DFT results

With r²SCAN, we obtain for Sr2PdCu4Sb3 in P-4m2 a CIELAB lightness of 73, a CIE 1976 a* coordinate of 1, a CIE b* of 4 and a chroma C* of 4.
Calculations on Au4Al3Sn in Pmm2 with r²SCAN yield a CIELAB lightness of 87, a CIE 1976 a* coordinate of 0.00, a CIE b* of 1 and a chroma C* of 1.
Calculations on Ba2PdBi3 in Pmm2 with r2SCAN+rVV10 yield a CIELAB lightness of 73, a CIE 1976 a* coordinate of 0.00, a CIE b* of 1 and a chroma C* of 1.
Calculations on BaCaCu2Si2 in P-3m1 with r²SCAN yield a CIELAB lightness of 80, a CIE 1976 a* coordinate of -2, a CIE b* of 8 and a chroma C* of 8.